Simulation summary

When the second transition state in the aqueous cleavage of the Ga-O bond of Ga(OH)2(H2O)-OIn(OH)2(H2O) (a cluster model of an oxide of In, Ga, Zn or Sn, such as IGZO or ITO) by HF2⁻ (3 further explicit waters, etchant at 1 mol/L, a path on which the metal first binds the new group; at this point: Ga-F forms) is calculated with ωB97M-V/SMD//B3LYP-D4, the Wiberg bond order (WBO) of the forming gallium–fluorine bond is 0.08.